Calculated properties

- polar Pca2₁ phase of Hf0.5Zr0.5O2 with 3.12 cat.% La and 3.12 cat.% Ta, zero stress, one Hf15Zr15LaTaO64 SQS supercell, coherent switching path through the t-phase: DFT-LDA (remark: not checked against measurements) polarization reversal barrier 50.2 meV per formula unit, end-point energy difference of the switching path (final minus initial) at fixed dopant arrangement -3.3 meV per formula unit, spontaneous polarization P_s (half the switched charge along c) 55.7 μC/cm2
- polar orthorhombic (Pca21) Hf0.5Zr0.5O2 with In on 12.5% of the cation sites and Ta on 12.5% of the cation sites, stress-free, one quasi-random Hf12Zr12In4Ta4O64 cell, uniform polarization reversal through the tetragonal structure: DFT-LDA (remark: not checked against measurements) polarization reversal barrier 58.4 meV per formula unit, end-point energy difference of the switching path (final minus initial) at fixed dopant arrangement -0.7 meV per formula unit, spontaneous polarization P_s (half the switched charge along c) 55.9 μC/cm2
- polar orthorhombic (Pca21) Hf0.5Zr0.5O2 with N on 3.12% of the anion sites and compensating vacancies on 1.56% of the O sites, stress-free, single Hf16Zr16O61N2 special quasirandom structure, collective polarization reversal through the Pbcm intermediate with oxygen crossing the cation planes: HSE06 on r2SCAN+rVV10 geometries (remark: not checked against measurements) polarization reversal barrier 192.0 meV per formula unit
- Pca2_1 Hf0.5Zr0.5O2:(Ga,Sc) with 3.12% Ga and 3.12% Sc on the cation sublattice and 1.56% charge-compensating V_O on the O sublattice, cell relaxed to zero stress, single Hf15Zr15GaScO63 SQS, lowest-energy polarization inversion path found with no imposed uniformity, 32 f.u.: r2SCAN+rVV10 (remark: not checked against measurements) polarization reversal barrier 44.8 meV per formula unit
- Ti-alloyed polar Pca2₁ ZrO2 with Ti on 6.25% of cation sites, uniform switching with polar-spacer interchange, (111) film, ε_biax = +1%, one quasirandom Zr30Ti2O64 cell: DFT (PBEsol) (remark: not checked against measurements) polarization reversal barrier 31.7 meV per formula unit, end-point energy difference of the switching path (final minus initial) at fixed dopant arrangement 0.0 meV per formula unit, spontaneous polarization P_s (half the switched charge along c) 49.3 μC/cm2
- Y-doped polar orthorhombic Hf0.5Zr0.5O2 (Pca2₁) with Y on 6.25% of cation sites and charge-compensating vacancies on 1.56% of O sites, (111) film, +2% biaxial strain, one Hf15Zr15Y2O63 SQS, lowest-barrier unconstrained switching path found, 32 f.u.: HSE06 on r2SCAN+rVV10 geometries (remark: not checked against measurements) polarization reversal barrier 19.6 meV per formula unit
- polar orthorhombic (Pca21) ZrO2 with Ca on 3.12% of the cation sites and compensating vacancies on 1.56% of the O sites, (111) film at +2% biaxial strain, one quasi-random Zr31CaO63 cell, lowest unconstrained path found for polarization reversal in 32 formula units: HSE06 on r2SCAN+rVV10 geometries (remark: not checked against measurements) polarization reversal barrier 13.6 meV per formula unit
- wurtzite-structure GaN containing 12.5 at.% calcium and 12.5 at.% silicon relative to total cations, 0 GPa, one Ga36Ca6Si6N48 quasirandom supercell, spatially uniform +P to −P switching through P6_3/mmc: DFT (PBEsol) (remark: not checked against measurements) polarization reversal barrier 379.4 meV per formula unit, end-point energy difference of the switching path (final minus initial) at fixed dopant arrangement -3.8 meV per formula unit, spontaneous polarization P_s (half the switched charge along c) 129.5 μC/cm2
- wurtzite AlN with 33.3% Lu on the cation sublattice, (0001) film, +3% biaxial strain, one Al32Lu16N48 SQS, lowest-barrier unconstrained switching path found, 48 f.u.: r2SCAN+rVV10 (remark: not checked against measurements) polarization reversal barrier 43.1 meV per formula unit
- wurtzite Al0.83Sc0.17N with Ga on 16.7% of the cation sites, stress-free, one quasi-random Al32Sc8Ga8N48 cell, lowest unconstrained path found for polarization reversal in 48 formula units: HSE06 on r2SCAN+rVV10 geometries (remark: not checked against measurements) polarization reversal barrier 76.1 meV per formula unit
- wurtzite GaN, (0001) film at +2% biaxial strain, lowest unconstrained path found for polarization reversal in 48 formula units: HSE06 on r2SCAN+rVV10 geometries (remark: not checked against measurements) polarization reversal barrier 108.0 meV per formula unit
- wurtzite GaN with 50% In on the cation sublattice, 0 GPa, one Ga24In24N48 quasirandom supercell, spatially uniform +P to −P switching through P6_3/mmc: r2SCAN meta-GGA (remark: not checked against measurements) polarization reversal barrier 379.9 meV per formula unit, end-point energy difference of the switching path (final minus initial) at fixed dopant arrangement 0.8 meV per formula unit, spontaneous polarization P_s (half the switched charge along c) 118.2 μC/cm2
- Sr-doped polar orthorhombic ZrO2 (Pca2₁) with Sr on 3.12% of cation sites and charge-compensating vacancies on 1.56% of O sites, (001) film, +3% biaxial strain, one Zr31SrO63 SQS, lowest-barrier unconstrained switching path found, 32 f.u.: DFT-LDA (remark: not checked against measurements; the path passes a structure below both polar states; its saddle is one of uniform reversal) polarization reversal barrier 15.2 meV per formula unit
- polar Pca2₁ phase of HfO2 with 12.5 cat.% Gd and 12.5 cat.% Nb, stress-free, single Hf24Gd4Nb4O64 special quasirandom structure, collective polarization reversal through the Pbcm intermediate with oxygen crossing the cation planes: DFT (PBEsol) (remark: not checked against measurements) polarization reversal barrier 133.9 meV per formula unit, end-point energy difference of the switching path (final minus initial) at fixed dopant arrangement 0.9 meV per formula unit, spontaneous polarization P_s (half the switched charge along c) 67.1 μC/cm2
- Ni-doped polar orthorhombic ZrO2 (Pca2₁) with Ni on 6.25% of cation sites and charge-compensating vacancies on 3.12% of O sites, zero stress, one Zr30Ni2O62 SQS supercell, coherent switching path through the t-phase: DFT (PBEsol) (remark: not checked against measurements) polarization reversal barrier 21.5 meV per formula unit, end-point energy difference of the switching path (final minus initial) at fixed dopant arrangement 2.1 meV per formula unit, spontaneous polarization P_s (half the switched charge along c) 45.3 μC/cm2
- C-alloyed polar Pca2₁ HfO2 with C on 3.12% of cation sites, cell relaxed to zero stress, single Hf31CO64 SQS, lowest-energy polarization inversion path found with no imposed uniformity, 32 f.u.: HSE06 on r2SCAN+rVV10 geometries (remark: not checked against measurements) polarization reversal barrier 82.7 meV per formula unit
- Pca2_1 ZrO2:(Y,Si) with 6.25% Y and 3.12% Si on the cation sublattice and 1.56% charge-compensating V_O on the O sublattice, cell relaxed to zero stress, single Zr29Y2SiO63 SQS, lowest-energy polarization inversion path found with no imposed uniformity, 32 f.u.: HSE06 on r2SCAN+rVV10 geometries (remark: not checked against measurements; its saddle is one of uniform reversal) polarization reversal barrier 38.4 meV per formula unit
- Bi-doped polar orthorhombic Hf0.5Zr0.5O2 (Pca2₁) with Bi on 18.8% of cation sites and charge-compensating vacancies on 4.69% of O sites, stress-free, single Hf13Zr13Bi6O61 special quasirandom structure, collective polarization reversal through the Pbcm intermediate with oxygen crossing the cation planes: DFT (PBEsol) (remark: not checked against measurements) polarization reversal barrier 127.6 meV per formula unit, end-point energy difference of the switching path (final minus initial) at fixed dopant arrangement 16.9 meV per formula unit, spontaneous polarization P_s (half the switched charge along c) 61.1 μC/cm2
- wurtzite AlN:Zn (6.25% of cation sites) with compensating N vacancies (2.08% of N sites), cell relaxed to zero stress, single Al45Zn3N47 SQS, lowest-energy polarization inversion path found with no imposed uniformity, 48 f.u.: r2SCAN+rVV10 (remark: not checked against measurements) polarization reversal barrier 83.4 meV per formula unit
- wurtzite Ga0.75Sc0.25N with 16.7% Al on the cation sublattice, cell relaxed to zero stress, single Ga28Sc12Al8N48 SQS, lowest-energy polarization inversion path found with no imposed uniformity, 48 f.u.: r2SCAN meta-GGA (remark: not checked against measurements) polarization reversal barrier 85.5 meV per formula unit
- wurtzite ZnO with Mg on 33.3% of the cation sites, (0001) film at -3% biaxial strain, one quasi-random Zn32Mg16O48 cell, uniform polarization reversal through the layered hexagonal structure: HSE06 on r2SCAN+rVV10 geometries (remark: not checked against measurements) polarization reversal barrier 366.5 meV per formula unit
- wurtzite-structure GaN containing 25 at.% magnesium and 25 at.% hafnium relative to total cations, cell relaxed to zero stress, single Ga24Mg12Hf12N48 SQS, lowest-energy polarization inversion path found with no imposed uniformity, 48 f.u.: r2SCAN+rVV10 (remark: not checked against measurements) polarization reversal barrier 71.5 meV per formula unit
- Ce-alloyed polar Pca2₁ Hf0.5Zr0.5O2 with Ce on 6.25% of cation sites, (001) film, +1% biaxial strain, one Hf15Zr15Ce2O64 SQS, lowest-barrier unconstrained switching path found, 32 f.u.: r2SCAN+rVV10 (remark: not checked against measurements) polarization reversal barrier 37.2 meV per formula unit
- wurtzite GaN with Ca on 16.7% of the cation sites and Hf on 16.7% of the cation sites, stress-free, one quasi-random Ga32Ca8Hf8N48 cell, lowest unconstrained path found for polarization reversal in 48 formula units: DFT (PBEsol) (remark: not checked against measurements) polarization reversal barrier 69.5 meV per formula unit
- Te-alloyed polar Pca2₁ Hf0.5Zr0.5O2 with Te on 3.12% of cation sites, zero stress, one Zr16Hf15TeO64 SQS supercell, coherent switching path through the t-phase: r2SCAN meta-GGA (remark: not checked against measurements) polarization reversal barrier 66.9 meV per formula unit, end-point energy difference of the switching path (final minus initial) at fixed dopant arrangement 0.6 meV per formula unit, spontaneous polarization P_s (half the switched charge along c) 49.9 μC/cm2
- wurtzite Al0.75Sc0.25N with 8.33% B on the cation sublattice, (0001) film, -1% biaxial strain, one Al32Sc12B4N48 SQS, lowest-barrier unconstrained switching path found, 48 f.u.: DFT (PBEsol) (remark: not checked against measurements) polarization reversal barrier 51.9 meV per formula unit
- titanium-doped wurtzite ZnO (2.08% of the cation sites) with 2.08% compensating cation vacancies, 0 GPa, one Zn46TiO48 quasirandom supercell, spatially uniform +P to −P switching through P6_3/mmc: r2SCAN meta-GGA (remark: not checked against measurements) polarization reversal barrier 99.4 meV per formula unit, end-point energy difference of the switching path (final minus initial) at fixed dopant arrangement 0.0 meV per formula unit, spontaneous polarization P_s (half the switched charge along c) 84.3 μC/cm2
- Si-alloyed polar Pca2₁ HfO2 with Si on 6.25% of cation sites, cell relaxed to zero stress, single Hf30Si2O64 SQS, lowest-energy polarization inversion path found with no imposed uniformity, 32 f.u.: HSE06 on r2SCAN+rVV10 geometries (remark: not checked against measurements; the path passes a structure below both polar states) polarization reversal barrier 12.4 meV per formula unit
- polar orthorhombic HfO2 (space group Pca2_1) with compensating V_O on 3.12% of O sites and Sr on 6.25% of cation sites, the dopants filling adjacent cation planes normal to the b axis in turn, Hf30Sr2O62 cell at zero stress, most favorable ferroelectric switching path found without constraints in 32 formula units: DFT (PBEsol) (remark: not checked against measurements; may be too low) polarization reversal barrier 41.0 meV per formula unit
- wurtzite GaN with 8.33% Dy on the cation sublattice, 0 GPa, one Ga44Dy4N48 quasirandom supercell, spatially uniform +P to −P switching through P6_3/mmc: r2SCAN meta-GGA (remark: not checked against measurements) polarization reversal barrier 425.8 meV per formula unit, end-point energy difference of the switching path (final minus initial) at fixed dopant arrangement 0.4 meV per formula unit, spontaneous polarization P_s (half the switched charge along c) 126.9 μC/cm2
- polar orthorhombic (Pca21) ZrO2 with Y on 6.25% of the cation sites and compensating vacancies on 1.56% of the O sites, (001) film at +1% biaxial strain, one quasi-random Zr30Y2O63 cell, uniform polarization reversal with oxygen crossing the cation planes, through Pbcm: DFT (PBEsol) (remark: not checked against measurements) polarization reversal barrier 140.5 meV per formula unit, end-point energy difference of the switching path (final minus initial) at fixed dopant arrangement 2.6 meV per formula unit, spontaneous polarization P_s (half the switched charge along c) 67.3 μC/cm2
- wurtzite GaN with 33.3% Lu on the cation sublattice, cell relaxed to zero stress, single Ga32Lu16N48 SQS, lowest-energy polarization inversion path found with no imposed uniformity, 48 f.u.: r2SCAN+rVV10 (remark: not checked against measurements) polarization reversal barrier 71.9 meV per formula unit